According to RPBE//r²SCAN+rVV10, the reaction OH(surface) + HBr(g) → Br(surface) + H2O(g) on hydroxylated m-HfO₂(-111) (2.3 terminal and 2.3 bridging OH nm⁻²) after exchange of 3.1 OH nm⁻² for Br (1.31 nm² surface cell) (remark: not checked against measurements) has a mean differential reaction energy over the range from zero to this coverage of -0.27 eV and an average reaction energy from 1.5 per nm² to this coverage of -0.15 eV. According to rev-vdW-DF2//r²SCAN+rVV10, the reaction OH(surface) + 1/2 Cl2(g) → Cl(surface) + 1/2 O2(g) + 1/2 H2(g) on Si(100)-(2×1), with one OH and one H on each dimer, and every OH on the same side of the row, after replacing 3.4 OH per nm² by Cl (1.18 nm² cell) (remark: r2SCAN+rVV10 missed its lab check on metals) has a mean differential reaction energy over the range from zero to this coverage of 1.36 eV. At the rev-vdW-DF2//r²SCAN+rVV10 level, the reaction HCl(g) → Cl(surface) + 1/2 H2(g) on Cl adsorbed on clean Cu(100), coverage 7.9 nm⁻² (1.01 nm² surface cell) (remark: r2SCAN+rVV10 missed its lab check) shows a mean differential reaction energy over the range from zero to this coverage of -1.18 eV. According to r²SCAN+rVV10, the reaction N(g) → N(surface) on initially bare Al(110), after adsorbing 4.4 N per nm² (0.90 nm² cell) (remark: this method missed its lab check; a rebuilt layer, which a real surface needn't reach) has a mean differential reaction energy over the range from zero to this coverage of -6.54 eV.